Computed values

## Sn2Ru4TaLu(001) surface [P4/mmm]
r2SCAN results
surface energy: 1.96 J/m2

## ScTaO3S [C2/m]
r2SCAN+rVV10 results
net moment: 0.00 μB/atom